Crystal & Symmetry & Case & Method & Remark & ΔEf [eV] \\
\hline
Sr4Au2N & I4/mmm & neutral Au-on-Sr antisite (14-fold site), 35-atom cell, from the pure elements & rev-vdW-DF2 & doubtful: it includes the strain energy of another functional's geometry & 0.7 \\
ordered GaP0.75Sb0.25 & I-42m & neutral P vacancy (site 1 of 2), 32-atom cell, from the pure elements & MS0 & doubtful: it includes the strain energy of another functional's geometry & 3.4 \\
Ti2BN & Cmcm & neutral antisite B on the N sublattice, 32-atom cell, from the pure elements & PET-MAD-S 1.6 (machine-learned potential) & - & 2.8 \\
ZrCoZn4 & Pmma & neutral Co vacancy, 24-atom cell, from the pure elements & PET-OMat-S (machine-learned potential) & - & 0.1 \\
In7P2Sb5 & Cm & neutral In vacancy (site 7 of 7), 42-atom cell, from the pure elements & DFT-r2SCAN & - & 2.9 \\
Y6GaBi2 intermetallic & P-62m & neutral Y vacancy (12-fold site), 27-atom cell, from the pure elements & DFT-r2SCAN & - & 1.6 \\
francium molybdenum chloride Fr2MoCl6 & Fm-3m & neutral Fr vacancy, 36-atom cell, from the pure elements & DFT-PBEsol & - & 3.7 \\
Au2Al & I41/amd & neutral Au-on-Al antisite, 30-atom cell, Au-rich & PET-OMAD-S (machine-learned potential) & - & 0.1 \\
Ca4BiTe2I & I4/mmm & neutral Li in an interstitial position, 32-atom cell, from the pure elements & DFT-PBEsol & doubtful & 0.4 \\
Hf6RuGa2 intermetallic & P-62m & neutral Hf vacancy (14-fold site), 27-atom cell, from the pure elements & DFT-PBEsol & - & 2.8 \\
Cd4Hg3Se2Te5 & P1 & neutral Cd vacancy (site 4 of 4), 28-atom cell, from the pure elements & r2SCAN+D4 & - & 2.6 \\
Hf3Nb3TiC7 & Cm & neutral Hf vacancy (site 1 of 3), 42-atom cell, from the pure elements & DFT-HSE06 & doubtful: it includes the strain energy of another functional's geometry & 8.6 \\
V2MnCo9 intermetallic & P4/mmm & neutral antisite Co on the Mn sublattice, 48-atom cell, from the pure elements & MACE-MPA-0 (machine-learned potential) & - & 0.1 \\
YCo2P2 & P-3m1 & neutral Co vacancy, 30-atom cell, from the pure elements & rMS-RPBEl & doubtful: it includes the strain energy of another functional's geometry & 1.5 \\
MgScCo4B4 & P4/mmm & neutral B-on-Co antisite, 40-atom cell, from the pure elements & rVV10 & doubtful: it includes the strain energy of another functional's geometry & 1.5 \\
Y2ZnAl intermetallic & P4/mmm & neutral antisite Y on the Al sublattice, 32-atom cell, from the pure elements & DFT-r2SCAN & - & 2.0 \\
BaMnS2O8 & P321 & neutral O self-interstitial, 36-atom cell, from the pure elements & DFT-HSE06 & doubtful: it includes the strain energy of another functional's geometry & 2.3 \\
FeCo8Ni3 intermetallic & P-31m & neutral antisite Co on the Ni sublattice (site 2 of 2), 36-atom cell, from the pure elements & DFT-r2SCAN & - & 0.0 \\
LaRhAsO & P4/nmm & neutral Rh vacancy, 32-atom cell, from the pure elements & PET-OMat-S (machine-learned potential) & - & 1.3 \\
scandium zirconium cobalt silicide ScZrCoSi2 & C2/m & neutral Zr vacancy, 30-atom cell, from the pure elements & PET-OMat-S (machine-learned potential) & - & 3.7 \\
ordered Cd0.5Zn0.5S0.5Se0.5 & R3m & neutral S vacancy (site 3 of 4), 48-atom cell, from the pure elements & DFT-HSE06 & doubtful: it includes the strain energy of another functional's geometry & 2.6 \\
Pt2CuAl intermetallic & Pmmm & neutral Cu vacancy, 32-atom cell, from the pure elements & DFT-PBEsol & - & 1.0 \\
WMoAl2 & P4mm & neutral W vacancy, 32-atom cell, from the pure elements & MS0 & doubtful: it includes the strain energy of another functional's geometry & 2.8 \\
ZrNbCGe & P-3m1 & neutral antisite Ge on the Nb sublattice, 32-atom cell, from the pure elements & DFT-HSE06 & doubtful: it includes the strain energy of another functional's geometry & 4.8 \\
In2GaPAs2 & P1 & neutral Ga vacancy, 36-atom cell, from the pure elements & DFT-PBEsol & - & 3.4 \\
KAg3CdC6N6 & P312 & neutral H in an interstitial position, 34-atom cell, from the pure elements & r2SCAN+rVV10 & doubtful: it includes the strain energy of another functional's geometry & 1.5 \\
titanium chromium nitride Ti3CrN4 & Pmmm & neutral Ti vacancy (site 1 of 2), 32-atom cell, from the pure elements & DFT-HSE06 & doubtful: it includes the strain energy of another functional's geometry & 3.4 \\
USAs & P4/nmm & neutral S vacancy, 24-atom cell, from the pure elements & PET-OMat-S (machine-learned potential) & - & 4.2 \\
Ca3Mg2Ag intermetallic & P4/mmm & neutral antisite Mg on the Ag sublattice, 24-atom cell, from the pure elements & LAK & doubtful: it includes the strain energy of another functional's geometry & 0.4 \\
KNa2PO3S & Cm & neutral P vacancy, 32-atom cell, from the pure elements & DFT-r2SCAN & doubtful: two programs disagree under PBEsol & 7.0 \\
YRhGa intermetallic & Pnma & neutral Rh vacancy, 24-atom cell, from the pure elements & DFT-HSE06 & doubtful: it includes the strain energy of another functional's geometry & 2.2 \\
ordered W1.5Mo0.5C & P2/m & neutral W vacancy (site 1 of 3), 36-atom cell, from the pure elements & r2SCAN+D3(BJ) & - & 2.3 \\